* monoclinic RbCuFe(PO4)2 in P2_1/c, No. 14: r2SCAN+U bulk modulus 83 GPa
* orthorhombic CsZnAuS2 in Cmme, No. 67: r2SCAN+rVV10 field gradient Vzz (Cs) 2.52 ×10²¹ V/m², field gradient's asymmetry (Cs) 0.61, quadrupole coupling size (Cs) 0.209 MHz, highest NQR line (Cs) 0.043 MHz, field gradient Vzz (Zn) 1.85 ×10²¹ V/m², field gradient's asymmetry (Zn) 0.78
* monoclinic lithium iron(III) pyrophosphate in C2, No. 5: r2SCAN+U mean Bader charge (Li) 0.93 e, mean Bader charge (Fe) 2.07 e, mean Bader charge (P) 3.90 e, mean Bader charge (O) -1.54 e
* monoclinic C6H16Cl4N2Pb in P2_1/c, No. 14: r2SCAN+rVV10 electrons per atom (filled shells, Pb 6p) 1.0, band centre from the valence band top (filled shells, Pb 6p) -3.00 eV, electrons per atom (filled shells, C 2p) 3.0, band centre from the valence band top (filled shells, C 2p) -4.81 eV, electrons per atom (filled shells, Cl 3p) 5.6, band centre from the valence band top (filled shells, Cl 3p) -2.02 eV
* orthorhombic Y5GaBi2 in Pnma, No. 62: r2SCAN+rVV10 volume 28.2 Å³/atom
* orthorhombic Hf3Mn2Al6 in Pmmn, No. 59: r2SCAN nearest neighbours (Mn–Al) 2.52 Å, nearest neighbours (Al–Al) 2.58 Å, nearest neighbours (Hf–Al) 2.79 Å
* tetragonal YHf2Ga4 in I4/mmm, No. 139: r2SCAN absorption of a small sphere in water (400 to 700 nm) 14 μm²/μm³, absorption of a small sphere in water (700 to 1350 nm) 6.6 μm²/μm³
* monoclinic lead(II) phosphate in C2/c, No. 15: r2SCAN electron mass (at 3° from the normal to the bc plane) 0.59 m_e, electron mass (along b) 0.62 m_e, electron mass (at 3° from c) 1.2 m_e